First-principles data

## Y7Ga3N2 in Cmmm
r2SCAN results
formation energy per atom: -0.99 eV per atom

## LaMgAg2Al2 in P-3m1
r2SCAN results
bare intraband plasma frequency ħω_p: 4.66 eV
lowest bare plasma energy over all polarisations: 3.67 eV
lowest plasmon energy: 11.71 eV
solar absorptivity of the opaque material: 40 %
fraction of daylight transmitted by a 10-nm-thick film: 28 %
hyperbolic bandwidth: 0.00 eV

## NaNb3Te4O16 in P21/m
r2SCAN results
band-gap shift per unit pressure: -36.6 meV/GPa
calculated V(dE_g/dV): 1.98 eV
calculated change in the smallest direct energy gap per unit volumetric strain: 1.73 eV
bulk modulus: 54.0 GPa

## Dy3Cu4Sn4 in Immm
r2SCAN results
absorption cross section per unit volume of a small sphere in water from 400 to 700 nm: 12 μm²/μm³
absorption cross section per unit volume of a small sphere in water from 700 to 1350 nm: 4.9 μm²/μm³

## K2GeP2 in Ibam
r2SCAN+rVV10 results
nearest-neighbour Ge–P distance: 2.35 angstrom
nearest-neighbour K–P distance: 3.31 angstrom

## Ti6FeGe2 in P-62m
r2SCAN results
formation energy per atom: -0.45 eV per atom

## La2AgIn in P4/mmm
r2SCAN results
Fermi-level DOS projected onto La 5d orbitals (per eV per La atom): 1.10
Fermi-level DOS projected onto La 4f orbitals (per eV per La atom): 0.10
Fermi-level DOS projected onto Ag 4d orbitals (per eV per Ag atom): 0.056
Fermi-level DOS projected onto In 5s orbitals (per eV per In atom): 0.035
Fermi-level DOS projected onto In 5p orbitals (per eV per In atom): 0.45

## LaCoNb2N4 in Cmcm
r2SCAN results
formation energy per atom: -1.10 eV per atom

## Ca4AgZn3 in Pmm2
r2SCAN results
fraction of daylight transmitted by a 10-nm-thick film: 47 %
hyperbolic bandwidth: 0.00 eV
mean ε2 over 800–2500 nm (interband only, no Drude term): 30

## La2RhIrGa in P4/nmm
r2SCAN results
remark: metallic, and in good metals electrons carry most of the heat
Pugh's ratio B/G: 2.46
longitudinal sound velocity: 3.73 km/s
transverse elastic wave velocity vt: 1.92 km/s
Debye-averaged speed of sound: 2.15 km/s
Debye temperature: 221 K
minimum lattice thermal conductivity κ_min: 0.50 W/m·K

## Ba2Zn2Sb2O in P63/mmc
r2SCAN+rVV10 results
ΔE_hull: 0.0 meV atom⁻¹
crystal binding energy relative to isolated atoms: 3.68 eV per atom
ρ: 6.06 g/cm^3
formation enthalpy with spin-orbit coupling: -1.354 eV per atom

## TiCu6Be6 in Immm
r2SCAN results
bare intraband plasma frequency ħω_p: 3.99 eV
lowest bare plasma energy over all polarisations: 3.82 eV
lowest plasmon energy: 16.97 eV
quasi-static Q_LSPR (−ε1/ε2) at 633 nm: 0.54
solar absorptivity of the opaque material: 34 %
fraction of daylight transmitted by a 10-nm-thick film: 26 %

## ErAgS2 in I41md
r2SCAN results
Vzz(Ag): 4.88 ×10²¹ V/m²
EFG asymmetry parameter η at the Ag site: 0.49

## Na2In2RhO6 in C2/m
HSE06 results
calculated Eg^dir: 1.64 eV

## ordered SnSe0.5S1.5 in Cm
r2SCAN+rVV10 results
electron occupation of the 5s subshell per tin atom: 1.2
normalized first moment of the occupied Sn 5s projected density of states about the VBM: -7.58 eV
electron occupation of the 5p subshell per tin atom: 2.0
electron occupation of the 4p subshell per selenium atom: 4.4
normalized first moment of the occupied Se 4p projected density of states about the VBM: -1.79 eV
electron occupation of the 3p subshell per sulfur atom: 4.5

## Mg14ZnSi in P-6m2
r2SCAN results
absorption cross section per unit volume of a small sphere in water from 400 to 700 nm: 5.4 μm²/μm³
absorption cross section per unit volume of a small sphere in water from 700 to 1350 nm: 1.5 μm²/μm³

## RhPt9Sn2 in P4/mmm
r2SCAN results
mean Bader charge on rhodium atoms: 0.35 e
mean Bader charge on platinum atoms: -0.31 e
mean Bader charge on tin atoms: 1.24 e

## ZrFe4Ir in F-43m
r2SCAN results
shear elastic modulus: 87.0 GPa
Young's modulus: 225 GPa
Poisson's ratio ν: 0.29
ρ: 10.3 g/cm^3
bulk modulus: 183 GPa
universal anisotropy factor AU: 0.07

## Cs2TaI5Cl in I4mm
r2SCAN+rVV10 shifted to the HSE06 gap results
calculated absorption onset relative to the band gap: 1.16 eV
direct absorption onset at α = 10 μm⁻¹: 2.50 eV
α_dir(589 nm): 0.085 per μm
ideal solar cell efficiency η (thickness L = 0.5 μm, direct absorption): 8.8 %

## LaIn2 in Fd-3m
r2SCAN results
CIELAB lightness: 80
CIELAB a*: 4
b* value: 3
C* (CIELAB color): 5

## C15H9N3O2 in P-1
r2SCAN+rVV10 results
formation energy per atom: -0.13 eV per atom

## Nb4GaSiC2 in P-6m2
r2SCAN results
nearest-neighbour Nb–C distance: 2.19 angstrom
nearest-neighbour Nb–Si distance: 2.65 angstrom
nearest-neighbour Nb–Ga distance: 2.81 angstrom

## Hf5Ru6Sb in Immm
r2SCAN results
electronic DOS at the Fermi energy: 0.42 per eV per atom

## BaMg3TiN4 in Cm
r2SCAN shifted to the HSE06 gap results
long-wavelength limit of the optical refractive index n∞: 2.35
optical dielectric constant: 5.54
RI at 589 nm: 2.48
optical anisotropy Δn in the long-wavelength limit: 0.102
Δn(589 nm): 0.130
Abbe number Vd: 14